DFT (r2SCAN) predicts that Ca on Al's site next to Hf on Al's site in α-Al2O3 in R-3c (charge -2) has an O Bader charge (one atom, 3.9 Å from the defect center) of -1.64 e. DFT (r2SCAN) gives the H_i–Ge_Y center in cubic Y2O3 (charge 0, on the Y site with 6 O at 2.28 Å, atom: O with 3 Y at 2.14 to 2.25 Å, 2.7 Å from the defect) an O Bader charge q (ground state) of -1.43 e and an O Bader charge variation ΔQ with respect to the perfect lattice of 0.04 e.